Simulation summary

scission of the Si-N bond of Si(NH2)2(OH)-NHSiH3 (a Si3N4 model cluster) by HF2⁻ in aqueous solution, no explicit water beyond the model, etchant concentration 1 mol·L⁻¹, associative mechanism | LC-ωPBE-D3(BJ)/SMD//B3LYP-D4 (remark: this method missed its lab check; probably overstates the barrier, as another protonated group would leave first; with so few waters the barrier may be far off; ωB97M-V's Si-N barriers are far below those from measured etch rates) | effective activation Gibbs energy at 25 °C (maximum rise above the lowest preceding minimum, reactants included) 77.0 kJ/mol | log10 of the Eyring rate constant per bond (s⁻¹) at 25 °C and 1 M etchant -0.7
Ga2O3 [R-3c], corundum-type structure, in tension along [0001], other stresses relaxed | HSE06 on r2SCAN geometries (remark: past the first instability in r2SCAN; on a coarse k-mesh that may miss the band edges) | energy gap Eg at the strain of maximum r2SCAN stress 2.04 eV
cubic MgO [Fm-3m, no. 225], aluminum–nitrogen complex (Al_{Mg}–N_{O}), charge 0, atom: Mg with 1 N at 2.07 Å and 5 O at 2.11 to 2.14 Å, 2.1 Å from the defect | HSE06 ΔSCF on r2SCAN geometries (remark: such values missed their lab check, which had only other elements; the frozen core may make Mg's shifts 10 to 20% too large) | Mg 2p core-level shift relative to the perfect crystal -0.53 eV
fluorinated (-111) surface of monoclinic HfO2 with 18.3 F atoms per nm², ligand transfer F* + SiHCl(CH3)2 → H* + SiFCl(CH3)2, which hands H to a top Hf atom (originally bonded to 5 F and 3 O), simulation cell with a 1.31 nm² cross-section parallel to the surface | r2SCAN+rVV10 (remark: the product has a lower form; the starting site has a lower form; the surface is metastable, as it has a lower form) | ZPVE correction to ΔE_rxn (separated products relative to separated reactants) -0.01 eV
the reaction TiI4* → TiI3* + I* on Al-terminated Al3Ti(110) precovered with 3.6 CH3CH(CH2)CH3 per nm², 1.4 nm² cell | harmonic transition-state theory on r2SCAN+rVV10//rev-vdW-DF2 (remark: the same calculation in rev-vdW-DF2 missed its lab check on clean surfaces' barriers; any barrier to entering the layer is left out; may be too fast, as any rise to the separated fragments isn't counted) | common logarithm of the reaction probability per surface collision from the gas phase at 300 °C, layer blocking not included -3.9
zinc blende GaN with Mg on 25% of the cation sites and Mo on 8.33% of the cation sites, stress-free, one quasi-random Ga32Mg12Mo4N48 cell | LDA (remark: not checked against measurements) | lattice parameter a 4.530 Å
W(110) surface with θ_O = 0.5 ML in threefold hollow sites and (2×1) order, recoil ejection of W from the surface, kick along the outward normal to W, 10 W-W and 1 W-O bonds to the surface, 1.20 Å below the highest atom, 1.13 nm² cell at 0 K | r2SCAN molecular dynamics (remark: not checked against measurements; the free atom's calculated spin isn't the real one's) | outward kinetic energy of escaped tungsten (estimated, 11.22 eV recoil) 0.34 eV | outward kinetic energy of escaped tungsten (estimated, 12.87 eV recoil) 1.55 eV | outward kinetic energy of escaped tungsten (estimated, 14.25 eV recoil) 2.20 eV
hydroxylated (001) surface of anatase TiO2 with 4.7 terminal OH groups per nm², C atom (bonded to H and 2 N) of intact adsorbed imidazole, at a coverage of 0.78/nm² | PBEsol ΔSCF on r2SCAN+rVV10 geometries (remark: not checked against measurements; the real surface's full reconstruction is left out) | core-level C 1s binding-energy shift (relative to C bonded to H and 2 N in gaseous imidazole) 0.19 eV
the reaction RuCl4* → RuCl3* + Cl* on Ru/Si-terminated CsCl-type RuSi(110) precovered with 4.1 I per nm², 0.97 nm² cell | r2SCAN+rVV10//rev-vdW-DF2 (remark: the same calculation in rev-vdW-DF2 missed its lab check on clean surfaces' barriers; the layer rearranges into a higher form than its reference, and a lower one may exist; an adsorbed state may be short-lived; the saddle has no imaginary mode on a rigid slab; may be bound too weakly, as this method favours another spin) | reaction barrier measured from the adsorbed reactant 0.60 eV
alpha-quartz SiO2 [P3221], B on Si's site next to S on O's site, charge +2, spin 1/2, about C1 symmetry, nucleus: O with 2 Si at 1.60 to 1.65 Å, 2.97 Å from the atom with the most spin | r2SCAN on HSE06 geometries | eQV_zz/h at the ¹⁷O nucleus -5.39 MHz | local spin population from Voronoi analysis 0.015 electrons
amorphous In-Ga-Zn oxide (In:Ga:Zn = 5:1:3), Ga atom (bonded to 4 O; 3.20 Å from the defect) at interstitial H (charge +1; as a hydroxyl; nearest metals Ga at 2.3 Å, In at 2.5 Å, Ga at 2.8 Å, In at 2.9 Å and Zn at 3.0 Å) | HSE06 on r2SCAN geometries (remark: such values missed their lab check; a learned potential made the glass; includes a lasting rearrangement of the glass) | NQCC C_Q for Ga-71 21.7 MHz
Zn2SnO4 (P4122):Hf_Zn 12.5%, 3.1×10²¹ cm⁻³, neutral dopant in a periodic supercell, site coordinated by 6 O, undoped r2SCAN lattice parameters, site symmetry 1, without SOC | LAK on r2SCAN geometries (remark: not checked against measurements; another form is close in energy, and other methods may prefer it) | dopant-induced energy shift of the lowest-lying state split from the valence-band edge -0.216 eV | spectral weight of the lowest sublevel of the split valence band edge 11 % | doping-induced shift of the second-lowest sublevel of the split valence band edge -0.141 eV | spectral weight carried by the second-lowest component of the split valence band maximum 9 % | shift on doping of the third-lowest level of the split valence band edge -0.003 eV | spectral weight of the third-lowest level into which the valence band edge splits 43 %
p(2×2)-O/Ir(111) (0.25 ML, fcc hollow), C atom (in C3CoNO4; bonded to O, and to O and Ir of the surface) of reacted Co(CO)3(NO) (split into C2CoNO3 (on Ir) and CO (on Ir and O)), at a coverage of 0.98/nm² | r2SCAN+rVV10 (remark: other products may be lower) | C–O bond length 1.25 Å | C–O bond length to the surface 1.28 Å | C–Ir bond length to the surface 2.05 Å | perpendicular height above the outermost heavy atom of the adsorbate-free substrate 0.7 Å
grain-boundary diffusion of Hf along the (10-11)[1-210] symmetric tilt boundary of hcp Ru | r²SCAN (remark: this method missed its lab check) | energy of Hf in the substitutional position above its ground-state configuration there 0.00 eV | energy of the Hf–vacancy pair on the Ru lattice sites above the Hf ground-state configuration there 1.66 eV
tetragonal (P4mm) PbZr0.5Ti0.5O3(001) sandwiched between short-circuited Cu(001) electrodes, 16 cation planes thick, ending in (Zr,Ti)O2 below and PbO above, ordered alloy, fcc Cu strained to fit the film, single domain, at the bottom electrode | PBEsol on r2SCAN+rVV10 geometries (remark: the same calculation in r2SCAN+rVV10 missed its lab check; an interface reacted; a band edge may be pinned at the Fermi level; includes any change in the interface's bonding) | change in electron Schottky barrier height on polarization reversal (P away from minus toward the electrode) 1.02 eV
surface reaction of adsorbed H2O with adsorbed Cl, giving adsorbed HCl and OH, on the Al-terminated (110) face of D0₂₃-type ZrAl3 | RPBE//rev-vdW-DF2 (remark: not checked against measurements) | reaction energy E_rxn, non-interacting separate adsorbates 0.46 eV
O vacancy with added NH near the interface of SiO2 on the polar faces of 4H-SiC (model 3), 0.8 Å into the amorphous SiO2 from interface 1, the Si face (0001) of 4H-SiC against SiO2 | r²SCAN (remark: one site in one model; this method missed its lab check) | d(N-H), q = 0 1.013 Å | harmonic N–H stretching wavenumber in charge state 0 3521 cm^-1 | N-H stretch wavenumber with anharmonic correction, charge 0 3370 cm^-1 | harmonic ν(N-D) at q = 0 2573 cm^-1 | anharmonic N-deuterium stretching vibrational frequency in the 0 charge state 2492 cm^-1
non-crystalline In–Ga–Zn oxide with [In]:[Ga]:[Zn] = 5:1:6, H atom (neighbours In at 1.80 Å (which has 3 O), In at 2.05 Å (4 O); nearest O at 2.25 and 2.74 Å) at an O vacancy holding one H (charge -1; as H on metal; the missing O was bonded to 4 In; nearest metals In at 1.5 Å, In at 2.1 Å, In at 2.2 Å, In at 2.5 Å and Zn at 3.7 Å) | HSE06 on r2SCAN geometries (remark: such values missed their lab check, which had only other elements; a learned potential made the glass; it may ionize in a larger cell; metals trap two of the electrons, and in HSE06 such forms are almost never as stable as charge +1) | quadrupolar coupling C_Q(²H) 0.057 MHz | ηQ 0.14
amorphous In-Ga-Zn oxide (In:Ga:Zn = 4:1:1), In atom (bonded to 6 O; 3.82 Å from the defect) at an O vacancy holding one H (charge -1; as H on metal; the missing O was bonded to 4 In; nearest metals In at 1.6 Å, In at 2.0 Å, In at 2.3 Å, In at 2.7 Å and In at 3.8 Å) | r²SCAN (remark: such values missed their lab check, which had only other elements; a learned potential made the glass; it may ionize in a larger cell; metals trap two of the electrons, and in HSE06 such forms are almost never as stable as charge +1; the sign means little, as η is near 1) | quadrupole coupling constant C_Q of ¹¹⁵In 192 MHz | ηQ 0.91
interstitial O near the interface of HfO2/SiO2 on Si0.75Ge0.25(001) strained to Si, 0.0 Å into the Si0.75Ge0.25 from interface 1, the upper (001) face of Si0.75Ge0.25 against SiO2, bonded to 2 Si at charge 0, bonded to 2 Si at charge -2 | HSE06 (remark: one site in one model; one charge is only metastable; its rebonding leaves an atom further out short of a bond; the defect moves or rebonds away from this site; not converged with the cell's size; this method missed its lab check) | 0/-1 trap level above the Si0.75Ge0.25 valence band edge 3.01 eV | E_CBM(Si0.75Ge0.25) − ε(0/-1) -2.10 eV | (0/-1) charge transition level above the VBM of amorphous SiO2 7.23 eV | CTL (0/-1) depth below the a-SiO2 CBM 0.24 eV | (0/-1) charge transition level above the VBM of amorphous HfO2 6.47 eV | CTL (0/-1) depth below the a-HfO2 CBM -0.91 eV
Ta2O5 (amorphous, 4.7 surface OH per nm²), C atom (in C12H29N3Ta; bonded to 2 H, N and C; one of 4 alike) of the adsorbed product of the step O-H* + Ta(NtBu)(NEt2)3 → O-Ta(NtBu)(NEt2)2* + HNEt2, at a coverage of 0.79/nm² | r2SCAN+rVV10 (remark: one small patch, and a learned potential made the glass; the surface is metastable, as it has a lower form; the product may have lower forms) | minimum bond distance r_min(C–H) 1.09 Å | d_max(C–H) 1.10 Å | C–N bond length 1.46 Å | C-C bond distance 1.52 Å | perpendicular height above the outermost heavy atom of the adsorbate-free substrate 0.6 Å
the reaction WCl6* → WCl5* + Cl* on Si-terminated tetragonal WSi2(112) precovered with 4.8 I per nm², 1.24 nm² cell | harmonic transition-state theory on r2SCAN+rVV10//rev-vdW-DF2 (remark: the same calculation in rev-vdW-DF2 missed its lab check on clean surfaces' barriers; the saddle has no imaginary mode on a rigid slab; the layer rearranges into a higher form than its reference, and a lower one may exist; may be too fast, as any rise to the separated fragments isn't counted) | common logarithm of the reaction probability per surface collision from the gas phase at 300 °C, layer blocking not included -0.7
rock salt Zn0.67Mg0.33O with Y on 12.5% of the cation sites and compensating vacancies on 6.25% of the cation sites, stress-free, one quasi-random Zn23Mg16Y6O48 cell | r2SCAN+rVV10 | effective coordination number of O 5.3 | average bond distance of O to its bonded neighbors 2.129 Å
cubic Rh [Fm-3m, no. 225], brittle cleavage parallel to the (311) crystallographic plane, interlayer spacing 1.15 Å at the cleavage plane | RPBE on rescaled r2SCAN geometries (remark: not checked against measurements; may be of another magnetic state) | ideal work of separation to form two surfaces relaxed with (1×1) periodicity 4.36 J/m2 | rigid W_sep (both faces together, unrelaxed) 4.54 J/m2 | maximum traction under rigid separation (estimated at the r2SCAN peak-traction opening) 28.5 GPa
pristine monoclinic ZrO2(001), surface Zr atom (bonded to 6 O; 0.9 Å below the adsorbate-free surface's top heavy atom) beside reacted SiMe3Cl (split into C3H9Si (on O) and Cl (on Zr)), at a coverage of 0.93/nm² | PBEsol ΔSCF on r2SCAN+rVV10 geometries (remark: its lab check passed, but had no case like this; the surface is metastable, as it has a lower form; other products may be lower; less sure for a transition metal in a compound) | Zr 3d5/2 core-level shift with respect to the substrate line 0.01 eV
amorphous Ga-Zn oxide (Ga:Zn = 2:1), O atom (neighbours Ga at 1.92 Å (which has 5 O), Ga at 1.94 Å (3 O), Zn at 2.02 Å (4 O), Zn at 2.05 Å (4 O); 2.94 Å from the defect) at an O vacancy holding one H (charge +1; as H on metal; the missing O was bonded to 2 Ga and 2 Zn; nearest metals Ga at 2.2 Å, Zn at 2.4 Å, Ga at 2.4 Å, Zn at 2.6 Å and Ga at 3.5 Å) | LAK ΔSCF on r2SCAN geometries (remark: not checked against measurements; a learned potential made the glass; without the cell's charged background, about 0.2 eV higher per unit of positive charge) | core-electron binding energy shift ΔCEBE of O 1s from the O mean in the defect-free film -0.02 eV
the reactant complex of the gas-phase protolysis W(NH2)F5 + NH3 → W(NH2)2F4 + HF, singlet | r2SCAN-D4//ωB97X-D3(BJ) (remark: not checked against measurements) | enthalpy at 298 K with respect to the infinitely separated reactants -61.5 kJ/mol
bare TiN(100), surface Ti atom (bonded to 5 N, and to Cl of the adsorbate; 0.1 Å above the adsorbate-free surface's top heavy atom) beside the adsorbed product of the step TiCl4 → TiCl3* + Cl*, coverage 0.86 per nm² | RPBE ΔSCF on r2SCAN+rVV10 geometries (remark: its lab check passed, but had no case like this; not fully relaxed in its magnetic state; its calibration, in a metal, may not carry over; the product may have lower forms) | Ti 2p3/2 core-level binding energy (CLBE, Fermi-level reference, aligned to one measured peak) 455.26 eV
the first intermediate in the aqueous cleavage of the Si-N bond of Si(CH3)(NH2)2-NHSiH3 (a cluster model of SiCN) by two HF, 3 further explicit waters, etchant at 1 mol/L, its parts already together, associative path; at this point: adduct | ωB97M-V/SMD//B3LYP-D4 | Si-N Wiberg bond order (bond to the leaving group) 0.73 | intrinsic atomic orbital (IAO) charge on the Si center 1.71 e | intrinsic atomic orbital (IAO) charge of the departing nitrogen -1.16 e | Wiberg bond index (WBI) for the new Si-F bond 0.47
solid Co(C8H12)(C9H7) (C8H12 has SMILES CC1=C(C)C(C)=C1C, C9H7 has SMILES c1cc[c-]2cccc2c1), P21 molecular crystal, primitive cell of 2 formula units | r2SCAN-D4//rev-vdW-DF2 (remark: the same calculation in rev-vdW-DF2 missed its lab check on differences between like compounds; melting and decomposition are ignored; this method overstates metal-organics' vapor pressures, on average over tenfold; a very soft mode may overstate the entropy and pressure) | base-10 logarithm of the vapor pressure in Pa at 25 °C 0.8
amorphous In-Zn-O with In:Zn = 1:5, O atom (bonded to 1 In and 3 Zn; 2.91 Å from the defect) at an O vacancy (charge +2; the missing O was bonded to 1 In and 3 Zn; nearest metals Zn at 2.0 Å, Zn at 2.2 Å, Zn at 2.5 Å, In at 2.6 Å and In at 3.3 Å) | LAK on r2SCAN geometries (remark: such values missed their lab check; a learned potential made the glass) | nuclear quadrupole coupling constant C_Q of ¹⁷O 2.43 MHz
CoCl2(10-14) with one added CoCl2 unit, added Co atom (originally bonded to 4 Cl) carrying 2 PEt3, 1.49 nm² cell | r2SCAN+rVV10 (remark: another spin state is close in energy) | QTAIM charge of the Co atom 0.93 e | total Bader charge of the ligands 0.48 e | outward displacement of the Co atom 1.58 Å | minimum bond length of the Co atom to the surface 2.24 Å | number of remaining Co–surface bonds 2